Computed values

Task: estimate the r²SCAN+rVV10//rev-vdW-DF2 result for the reaction CH3C(O)2CHC(CH3)O* → CH3C(O)2CHC(CH2)O* + H* on Ru(10-11) (remark: the same calculation in rev-vdW-DF2 missed its lab check).
Answer: intrinsic activation energy of the surface step, from the adsorbed reactant 0.28 eV